Calculated properties

* Tm2AlB6 (space group Pbam), element: Al: r²SCAN, with a core hole average Al 2p3/2 core-electron binding energy (CEBE) in the core-hole approach 73.15 eV, range of Al 2p3/2 core-level binding energies across sites 0.00 eV